Relaxed structures from a DFT study of In on Ge's site next to N on Ge's site in Ge (Fd-3m); at the measured lattice

They can include metastable forms, forms that only their symmetry keeps from distorting, and reference structures, such as a clean host or a free molecule. Many lattices were held, and may come from another functional. Learned potentials proposed many of the starting structures, and made any amorphous part.

A supercell with the defect (214 Ge, 1 In and 1 N atoms), relaxed in r2SCAN:
216
Lattice="-16.9712 0.0001 0 -0.0001 16.9732 0 0 0 -16.9735" pbc="T T T"
Ge -1.963 9.352 -16.503
In -16.456 11.831 -16.46
Ge -16.267 0.699 -16.267
Ge -10.609 0.706 -16.271
Ge -4.964 0.719 -16.266
Ge -13.439 3.536 -16.267
Ge -7.765 3.55 -16.27
Ge -2.121 3.535 -16.268
Ge -16.259 6.355 -16.261
Ge -10.595 6.351 -16.266
Ge -4.914 6.401 -16.269
Ge -7.78 9.195 -16.267
Ge -10.615 12.02 -16.267
Ge -4.96 12.028 -16.261
Ge -13.462 14.826 -16.28
Ge -7.779 14.848 -16.267
Ge -13.411 9.171 -16.235
Ge -2.144 14.877 -16.235
Ge -12.02 2.122 -14.855
Ge -6.368 2.135 -14.854
Ge -0.706 2.12 -14.855
Ge -9.18 4.947 -14.854
Ge -3.526 4.963 -14.859
Ge -11.996 7.755 -14.853
Ge -6.352 7.789 -14.859
Ge -0.668 7.867 -14.933
Ge -14.854 10.545 -14.862
Ge -9.194 10.61 -14.855
Ge -3.448 10.647 -14.933
Ge -12.036 13.432 -14.858
Ge -0.77 13.433 -14.861
Ge -14.855 16.252 -14.858
Ge -9.193 16.268 -14.855
Ge -3.561 16.292 -14.853
Ge -14.842 4.947 -14.846
Ge -6.368 13.445 -14.846
Ge -2.114 6.426 -13.496
Ge -4.889 9.201 -13.496
Ge -13.463 12.006 -13.463
Ge -16.28 14.825 -13.463
Ge -13.443 0.7 -13.443
Ge -7.78 0.71 -13.437
Ge -2.122 0.705 -13.437
Ge -16.267 3.536 -13.439
Ge -10.604 3.535 -13.437
Ge -4.944 3.545 -13.44
Ge -13.431 6.362 -13.431
Ge -7.77 6.371 -13.44
Ge -16.235 9.176 -13.414
Ge -10.609 9.193 -13.437
Ge -7.778 12.02 -13.439
Ge -2.139 12.052 -13.413
Ge -10.615 14.844 -13.443
Ge -4.953 14.856 -13.431
Ge -0.704 4.986 -12.057
Ge -6.328 10.611 -12.057
Ge -14.851 2.122 -12.023
Ge -9.192 2.123 -12.022
Ge -3.531 2.127 -12.026
Ge -12.017 4.949 -12.02
Ge -6.36 4.955 -12.025
Ge -14.85 7.757 -12.001
Ge -9.188 7.784 -12.026
Ge -3.524 7.791 -12.037
Ge -12.031 10.613 -12.035
Ge -0.702 10.613 -12.039
Ge -14.854 13.433 -12.04
Ge -9.192 13.436 -12.023
Ge -3.559 13.437 -12.001
Ge -12.022 16.266 -12.026
Ge -6.366 16.27 -12.02
Ge -0.702 16.256 -12.035
Ge -16.27 0.707 -10.608
Ge -10.609 0.706 -10.608
Ge -4.947 0.708 -10.606
Ge -13.437 3.535 -10.604
Ge -7.778 3.537 -10.608
Ge -2.118 3.551 -10.623
Ge -16.264 6.354 -10.595
Ge -10.606 6.368 -10.606
Ge -4.943 6.372 -10.618
Ge -13.437 9.193 -10.61
Ge -7.764 9.198 -10.623
Ge -2.113 9.203 -10.617
Ge -16.265 12.022 -10.615
Ge -10.608 12.017 -10.608
Ge -4.961 12.022 -10.595
Ge -13.442 14.845 -10.616
Ge -7.78 14.85 -10.604
Ge -2.122 14.85 -10.61
Ge -12.02 2.123 -9.195
Ge -6.362 2.122 -9.195
Ge -0.706 2.132 -9.187
Ge -14.851 4.947 -9.183
Ge -9.193 4.952 -9.195
Ge -3.531 4.954 -9.202
Ge -12.023 7.785 -9.191
Ge -6.361 7.784 -9.202
Ge -0.707 7.784 -9.197
Ge -14.851 10.61 -9.198
Ge -9.182 10.609 -9.187
Ge -3.532 10.609 -9.197
Ge -12.019 13.437 -9.197
Ge -6.367 13.436 -9.183
Ge -0.705 13.436 -9.198
Ge -14.85 16.268 -9.196
Ge -9.192 16.268 -9.195
Ge -3.53 16.264 -9.192
Ge -13.437 0.711 -7.779
Ge -7.778 0.705 -7.777
Ge -2.118 0.691 -7.764
Ge -10.609 3.537 -7.777
Ge -4.948 3.533 -7.782
Ge -16.269 3.551 -7.763
Ge -13.44 6.371 -7.77
Ge -7.782 6.367 -7.782
Ge -2.121 6.365 -7.783
Ge -16.267 9.197 -7.779
Ge -10.624 9.197 -7.764
Ge -4.95 9.195 -7.783
Ge -13.437 12.021 -7.779
Ge -7.763 12.018 -7.763
Ge -2.119 12.02 -7.779
Ge -16.266 14.85 -7.779
Ge -4.944 14.847 -7.77
Ge -10.604 14.851 -7.779
Ge -14.851 2.135 -6.37
Ge -9.193 2.122 -6.365
Ge -3.532 2.117 -6.364
Ge -6.368 4.947 -6.37
Ge -12.022 4.955 -6.362
Ge -14.856 7.79 -6.355
Ge -9.198 7.784 -6.364
Ge -3.544 7.771 -6.379
Ge -0.707 10.608 -6.362
Ge -14.841 13.445 -6.372
Ge -9.179 13.437 -6.37
Ge -3.525 13.431 -6.355
Ge -12.017 16.27 -6.368
Ge -6.359 16.265 -6.362
Ge -0.709 4.976 -6.341
Ge -12.052 10.611 -6.333
Ge -6.339 10.607 -6.341
Ge -0.705 16.235 -6.333
Ge -16.264 0.72 -4.962
Ge -4.956 6.359 -4.956
Ge -2.135 9.18 -4.967
Ge -16.257 12.029 -4.958
Ge -10.594 12.022 -4.962
Ge -13.431 14.856 -4.953
Ge -10.606 0.708 -4.946
Ge -4.944 0.697 -4.943
Ge -13.44 3.546 -4.943
Ge -7.782 3.532 -4.947
Ge -2.122 3.533 -4.95
Ge -16.267 6.403 -4.912
Ge -10.617 6.371 -4.943
Ge -13.495 9.199 -4.889
Ge -7.782 9.194 -4.949
Ge -4.912 12.02 -4.912
Ge -7.769 14.847 -4.943
Ge -2.117 14.793 -4.889
Ge -11.998 13.437 -3.561
Ge -14.85 16.29 -3.561
Ge -12.024 2.126 -3.532
Ge -6.362 2.116 -3.533
Ge -0.707 2.121 -3.535
Ge -3.545 4.94 -3.546
Ge -14.856 4.964 -3.527
Ge -9.199 4.953 -3.533
Ge -12.032 7.79 -3.526
Ge -6.375 7.77 -3.546
Ge -0.742 7.821 -3.495
Ge -14.927 10.643 -3.453
Ge -9.193 10.608 -3.535
Ge -3.494 10.574 -3.496
Ge -6.351 13.431 -3.527
Ge -0.672 13.361 -3.454
Ge -9.188 16.264 -3.532
Ge -3.525 16.255 -3.526
Ge -13.438 0.705 -2.121
Ge -7.764 0.69 -2.116
Ge -2.113 0.699 -2.112
Ge -16.267 3.536 -2.119
Ge -4.951 3.532 -2.12
Ge -10.624 3.551 -2.116
Ge -2.134 6.347 -2.133
Ge -13.496 6.428 -2.114
Ge -7.783 6.364 -2.12
Ge -10.615 9.202 -2.112
Ge -4.967 9.182 -2.133
Ge -7.779 12.02 -2.119
Ge -13.412 12.051 -2.141
Ge -10.61 14.849 -2.121
Ge -4.887 14.791 -2.114
Ge -16.236 14.875 -2.141
Ge -16.503 9.355 -1.963
Ge -1.961 11.784 -1.963
N -0.837 10.479 -0.84
Ge -14.852 13.435 -0.773
Ge -14.853 2.12 -0.707
Ge -9.184 2.13 -0.709
Ge -3.533 2.12 -0.709
Ge -12.055 4.985 -0.707
Ge -6.34 4.975 -0.71
Ge -0.708 4.954 -0.709
Ge -9.194 7.782 -0.709
Ge -3.495 7.82 -0.742
Ge -14.93 7.867 -0.671
Ge -12.038 10.612 -0.704
Ge -6.361 10.607 -0.709
Ge -9.195 13.435 -0.707
Ge -3.449 13.357 -0.671
Ge -6.33 16.232 -0.708
Ge -0.704 16.25 -0.704
Ge -12.032 16.256 -0.704
